Computed values

When InIr2Sc3 [P4/mmm, No. 123] is calculated with HISS, the N(E) within ~0.2 eV of E_F is 0.177 states/eV per atom.
We ran LDA on SrMgZn2Ge2 [P-3m1] (-0.8% biaxial strain in the (0001) plane) and found that its N(E) within ~0.2 eV of E_F is 0.173 states/eV per atom.
When Ga2Cu2S3Se [R3m, No. 160] is calculated with r2SCAN+D3(BJ), the N(E) within ~0.2 eV of E_F is 0.541 states/eV per atom.
When TiCu2Al [Fm-3m] (+2% biaxial strain in the (110) plane, other dimensions held) is calculated with r2SCAN+D3(BJ)-ATM, the N(E) within ~0.2 eV of E_F is 0.411 states/eV per atom, the average v_F is 5.189 10⁵ m/s, the E(ε) − E(0) is 11.53 meV per atom and the average in-plane stress (tensile positive) is 6.660 GPa.
We ran r2SCAN on Hf2Pt2ZnHg [C2/m] and found that its N(E) within ~0.2 eV of E_F is 0.342 states/eV per atom.
When Rh4FeGe3 [P4/mmm, No. 123] is calculated with r2SCAN, the N(E) within ~0.2 eV of E_F is 0.638 states/eV per atom, the spin polarization ratio near the Fermi energy is -23.97 % and the largest atomic spin magnetic moment is 3.354 Bohr magnetons.
We ran PBEsol on Al5CoLa [P4/mmm, No. 123] (at a pressure of 1.5 GPa) and found that its N(E) within ~0.2 eV of E_F is 0.274 states/eV per atom.
When trigonal BaSi2 [P-3m1] is calculated with PBEsol, the N(E) within ~0.2 eV of E_F is 0.366 states/eV per atom, the average v_F is 5.919 10⁵ m/s, the orientationally averaged unscreened plasma frequency is 4.056 eV, the free-carrier plasma energy in the ab plane is 4.359 eV, the ω_p ∥ c is 3.370 eV and the orientation-averaged ρλ product is 20.67 10⁻¹⁶ Ω m².
We ran PBEsol on Cu2AgAsSe4 [I-42m, No. 121] and found that its N(E) within ~0.2 eV of E_F is 0.204 states/eV per atom, its isotropic shear modulus μ (Hill approximation) is 19.97 GPa, its Young's modulus (Voigt–Reuss–Hill average) is 54.51 GPa, its C11 is 85.70 GPa, its C12 is 62.76 GPa and its C13 is 58.24 GPa.
We ran LDA (VWN) on Ni2ZrSi2 [I4/mmm, No. 139] and found that its N(E) within ~0.2 eV of E_F is 0.578 states/eV per atom.
When Al2Zn2MgLa [P-3m1, No. 164] is calculated with GAM (remark: doubtful: it relaxed to a cell whose proportions differ from the given one's by over 8%), the N(E) within ~0.2 eV of E_F is 0.531 states/eV per atom.
We ran HSE06 on NbReSe2Te2 [P3m1] and found that its N(E) within ~0.2 eV of E_F is 0.363 states/eV per atom, its spin polarization ratio near the Fermi energy is -2.90 % and its largest atomic spin magnetic moment is 0.792 Bohr magnetons.
When FeGaPb [F-43m] is calculated with PBEsol+SOC (remark: not the ground state), the N(E) within ~0.2 eV of E_F is 1.107 states/eV per atom, the largest atomic spin magnetic moment is 2.171 Bohr magnetons and the max. abs. orbital moment on a single atom is 0.166 Bohr magnetons.
When CuAuBa2 [Amm2, No. 38] is calculated with OFR2, the N(E) within ~0.2 eV of E_F is 0.739 states/eV per atom and the average v_F is 4.154 10⁵ m/s.
We ran LDA on Cu5W [Cmmm, No. 65] and found that its N(E) within ~0.2 eV of E_F is 0.690 states/eV per atom.
We ran LDA on Th2NSbO [P3m1, No. 156] and found that its N(E) within ~0.2 eV of E_F is 0.145 states/eV per atom.
When Al3Cu4Ru [P3m1, No. 156] is calculated with PBEsol, the N(E) within ~0.2 eV of E_F is 0.464 states/eV per atom, the isotropic shear modulus μ (Hill approximation) is 51.95 GPa, the Young's modulus (Voigt–Reuss–Hill average) is 138.9 GPa, the C11 is 204.9 GPa, the C12 is 116.1 GPa and the C13 is 93.11 GPa.
We ran r2SCAN+SOC on GeSi5C2 [Pmm2, No. 25] (uniaxial [100] strain of +3.6%, laterally clamped) and found that its N(E) within ~0.2 eV of E_F is 0.040 states/eV per atom, its E(ε) − E(0) is 15.01 meV per atom and its σ (uniaxial, tension positive) is 8.683 GPa.
We ran HSE06 on Zr2Hf3Ir [R-3m] and found that its N(E) within ~0.2 eV of E_F is 0.855 states/eV per atom.
When SnHf2 [I4/mcm, No. 140] is calculated with OFR2, the N(E) within ~0.2 eV of E_F is 0.354 states/eV per atom.
We ran OFR2 on Pt2Mo [Immm, No. 71] (+1.6% (100) biaxial strain, out-of-plane dimension fixed) and found that its N(E) within ~0.2 eV of E_F is 0.646 states/eV per atom, its average v_F is 5.047 10⁵ m/s, its E(ε) − E(0) is 16.00 meV per atom and its average in-plane stress (tensile positive) is 10.43 GPa.
We ran LDA on Ni3In2Ge [P6/mmm] (-2.4% biaxial strain in the (11-20) plane) and found that its N(E) within ~0.2 eV of E_F is 0.550 states/eV per atom.
When SnAgZr4C2 [P-6m2, No. 187] is calculated with BEEF-vdW, the N(E) within ~0.2 eV of E_F is 0.592 states/eV per atom.
We ran r2SCAN on AgPdRhHf [Pmmm, No. 47] and found that its N(E) within ~0.2 eV of E_F is 0.180 states/eV per atom and its average v_F is 3.975 10⁵ m/s.